First-principles data

TaAsTe (P4/nmm) (on the lattice of TaAsSe) was studied in SCAN, where its electronic density of states near the Fermi level (within about 0.2 eV) equals 0.713 states/eV per atom. AgNi<sub>2</sub>Ru<sub>4</sub> (#44) (in the unit cell of Ni<sub>2</sub>AgCu<sub>4</sub>) was studied in DFT-PBEsol, where its electronic density of states near the Fermi level (within about 0.2 eV) equals 0.885 states/eV per atom. C<sub>5</sub>Si<sub>2</sub>Ta<sub>2</sub>Ti (#156) was studied in DFT-r2SCAN, where its electronic density of states near the Fermi level (within about 0.2 eV) equals 0.288 states/eV per atom. Within DFT-PBEsol, Hf3ZrC2 (Pm) (+1% uniaxial strain along [010]) is found to have an electronic density of states near the Fermi level (within about 0.2 eV) of 0.532 states/eV per atom, an E(ε) − E(0) of 1.222 meV per atom and a uniaxial tensile stress (negative in compression) of 2.536 GPa.